Computed values

amorphous LaAlO₃ network, one N2 molecule
functional: PBE0-D3(BJ) on r²SCAN+rVV10 geometries
remark: not checked against measurements; a learned potential made the glass; in some cells a lower path may be missing, or the gas only turns or shifts at the saddle, or one of the path's saddles is unconfirmed, so the barrier may be too low, or what the saddle joins is unconfirmed, or the barrier is only a lower bound for its path, or counted from a lower form of the glass, or the top is approximate, as no saddle converged
diffusion energy barrier ΔE_diff (top of the easiest pathway through the glass, with the lowest-energy site as zero), median value for 5 cells: 2.42 eV

amorphous HfAl₂O₅ network, one Kr atom, at one cell's bottleneck, in a ring of 4 Al, 1 Hf and 5 O atoms, centred 1 Å from the nearest atom of the undisturbed glass, closest contact Kr to O 2.55 Å
functional: r²SCAN+rVV10
remark: not checked against measurements; a learned potential made the glass; bonds of the glass change; one of the path's saddles is unconfirmed, so the barrier may be too low; a lower path may be missing; counted from a lower form of the glass
E_TS − E_min for diffusion (TS: highest point of the easiest path through the glass, min: lowest-energy site): 4.05 eV

amorphous SiBCN with 8% H (modelled as Si28B24N54C8H10), one NO molecule, at one cell's bottleneck, in a ring of 5 Si, 2 B and 7 N atoms, centred 1.27 Å from the nearest atom of the undisturbed glass, closest contact N to H 2.08 Å
functional: r²SCAN+rVV10
remark: not checked against measurements; the glass is a bond-switching model; the search can miss sites where the gas takes an electron or reacts; for the intact gas, which may also react with the glass; a structure isn't fully relaxed; another electronic state may be lower
E_TS − E_min for diffusion (TS: highest point of the easiest path through the glass, min: lowest-energy site): 1.16 eV

amorphous TiSi2O6, one NO molecule
functional: r²SCAN+rVV10
remark: not checked against measurements; a learned potential made the glass; the search can miss sites where the gas takes an electron or reacts; in some cells counted from a lower form of the glass, or the top is approximate, as no saddle converged
diffusion energy barrier ΔE_diff (top of the easiest pathway through the glass, with the lowest-energy site as zero), median value for 5 cells: 1.06 eV
activation energy for diffusion with ZPE correction (peak of the most favourable route through the glass, measured from the lowest-energy site, median across 5 cells): 1.09 eV